According to rev-vdW-DF2, an ordered monolayer of the phosphonic acid C18H39O3P (R-PO(OH)2 → RPO3H* + ½ H2, R = octadecyl) on bare TiN(100) (3.2 molecules per nm², 2 per cell) has a n(gauche) for the tail bonds of 0 per cell, a mean molecule–substrate bond count of 2 per molecule and a mean bond length between adsorbate O and surface Ti of 2.09 Å.
At the PBEsol ΔSCF on r2SCAN+rVV10 geometries level, a surface O atom (bonded to Si, and to Si of the adsorbate; 0.9 Å below the adsorbate-free surface's top heavy atom) beside reacted SiH3(NMe2) (split into C2H8NSi (on O) and H (on Si)) on SiO₂ (amorphous, dried, strained and exposed Si, free OH: 1.4/nm²) (coverage 0.69 per nm²) (remark: its lab check passed, but had no case like this; one small patch, and a learned potential made the glass; the surface is metastable, as it has a lower form; other products may be lower) shows an O 1s core-level binding energy (CLBE, from the surface's pre-adsorption vacuum level, aligned to one measured peak) of 537.90 eV and an O 1s chemical shift referenced to the substrate's own O 1s line of -0.27 eV.
At the HSE06 level, Zn on a lattice site in C (#227) (charge +1, spin 3/2, about Td symmetry, nucleus: C with 3 C at 1.50 Å and 1 Zn at 1.82 Å, with the most spin, mean of 4 alike) shows a ¹³C hyperfine tensor eigenvalue with the smallest absolute value of 1.93 MHz, a middle principal component of the carbon-13 HFC tensor (ordered by magnitude) of 1.93 MHz, a ¹³C hyperfine tensor eigenvalue with the largest absolute value of 49.6 MHz and a core spin-polarisation contribution to the ¹³C Fermi contact term of -19.3 MHz.
According to non-spin-polarized r2SCAN+rVV10//rev-vdW-DF2 in VASP, the reaction RhO(MeCp)* → Rh(MeCp)* + O* on Rh(100) (remark: the same calculation in rev-vdW-DF2 missed its lab check; these minima needn't be the lowest) has a forward barrier height from the neighboring reactant-side minimum to the saddle point of 0.250 eV and a reverse barrier from the local minimum just after the transition state of 0.084 eV.